Calculated properties

We ran SOGGA on Pd<sub>3</sub>TeS<sub>4</sub>Se [R3] and found that its density of states within about 0.4 eV of the Fermi level is 0.398 states/eV per atom.

When MgAuGa [F-43m] is calculated with HSE, the density of states within about 0.4 eV of the Fermi level is 0.333 states/eV per atom.